First-principles data

## BeAlAsTe (10-10) surface [P63mc, no. 186]
r²SCAN results
surface energy γ: 0.77 J/m^2

## Al10Si2P7 [I-4m2, no. 119]
r²SCAN results
incompressibility: 86 GPa

## β-Zn3(PO4)2 [P21/c, no. 14], temperature: 300
Boltzmann equation in r2SCAN results
BTE-calculated mean phonon thermal conductivity κph at room temperature using the r²SCAN functional: 1.40 W/mK
r2SCAN BTE phonon thermal conductivity κph in the direction of poorest heat conduction at room temperature: 1.30 W/mK
ratio of maximum to minimum directional lattice thermal conductivity at room temperature from the Boltzmann transport equation with the r2SCAN functional: 1.23
average frequency-normalised phonon linewidth at room temperature (Boltzmann transport, r2SCAN): 4.86 %
off-diagonal share of the lattice thermal conductivity at room temperature from r2SCAN Boltzmann transport: 43.04 %

## Ti4Be2C5 (titanium beryllium carbide) [P-3m1, no. 164]
r²SCAN results
density ρ: 4.41 g/cm^3
formation energy ΔEcp relative to the most competing phases: 4 meV per atom
cohesion energy: 6.63 eV/atom
electronic DOS g(EF): 0.11 per eV per atom

## Ca6La6ScGa6Al6Hf6SbO48 [P1]
TASK results
calculated Eg,dir^TASK − Eg,fund^TASK: 0.03 eV

## intermetallic YMg7 [P-6m2, no. 187]
r²SCAN results
cell volume per atom: 24.3 Å^3/atom

## intermetallic Ba2Cu3 [R-3m, no. 166]
r2SCAN+rVV10 results
density ρ: 5.47 g/cm^3
formation energy ΔEcp relative to the most competing phases: 27 meV per atom
cohesion energy: 3.36 eV/atom
electronic DOS g(EF): 0.51 per eV per atom

## Ru2TiGe [Fm-3m], temperature: 300, mass of: Ge, mass: 28.0
Boltzmann equation in r2SCAN+rVV10, with Ge's mass set to 28 results
remark: without scattering by electrons
κl,b (300 K, BTE, r2SCAN, mass substitution on one element): 27.30 W/mK
r²SCAN Boltzmann transport lattice thermal conductivity κ_lat along c at room temperature with an artificial mass for one element: 27.30 W/mK

## Na2AlNbO5 (sodium aluminum niobium oxide) [Ima2, no. 46]
HSE results
calculated VBM–CBM gap: 4.06 eV

## Ag2Ti2VO6(PO4) [C2, no. 5], (100) surface
r2SCAN+rVV10 results
surface energy γ: 0.70 J/m^2

## LuOs3IrP12 (lutetium osmium iridium phosphide) [R-3, no. 148], temperature: 300
Boltzmann equation in PET-MAD, on a structure that the potential relaxed and DFT didn't results
wave-like tunneling fraction of κL at room temperature from the Boltzmann transport equation with a machine learning potential: 9.66 %
relative weight of the four-phonon channel in the scattering of phonons that carry heat, from MLIP-based Boltzmann transport at room temperature: 5.7 %
mean free path above which phonons carry half of the heat at room temperature (Boltzmann transport, machine-learned potential): 10.0 nm
a-axis lattice thermal conductivity at room temperature (BTE, machine-learned potential): 2.87 W/mK
BTE-calculated LTC along the b axis at room temperature using a machine-learning force field (MLFF): 2.87 W/mK
κph ∥ c (300 K, BTE, ML potential): 3.29 W/mK

## Mn2TiO6 [P42/mnm]
r2SCAN+U results
lowest zone-centre optical mode frequency: 133 cm^-1